At the HSE06 level, LaPdSn$_2$ (space group Cmcm) shows a computed bandgap energy of 0.0 eV.

At the GW (G0W0@PBE) level, lithium nitrate (space group R3̄c) (under uniaxial strain of +1.5% in the [11̄00] direction) shows a computed E$_g$ (direct) of 7.171 eV.

At the r²SCAN level, Sc$_3$FeS$_6$ (space group R$\bar{3}$) shows a V/N of 21 Å^3/atom.

At the HSE06 level, CdAl$_4$As$_2$P$_2$S (space group Pm) (ε$_{biax}$ = +0.75% in the (001) plane) shows a longest As–X distance (X = first-shell neighbor) of 2.575 Å and a strain along the (001) plane normal of -0.407 %.

According to PBEsol, K3AlF6 (space group Fm-3m) (started as Immm) has a computed bandgap energy of 6.4 eV.

According to LDA, SiO$_2$ (space group P1) (uniaxial strain ε = -1% along [100]) has a computed bandgap energy of 5.7 eV. Experimentally, unstrained SiO2 (α-quartz, P3121) has a band gap of 8.9 eV.

According to PBEsol, La$_3$Cu$_3$Sb$_4$ (space group I$\bar{4}$3d) (ε$_{biax}$ = +0.75% in the (110) plane) has a V/N of 23 Å^3/atom.

At the AM05 level, SrCu$_5$Te$_6$ (space group C2/m) shows a computed bandgap energy of 0.0 eV.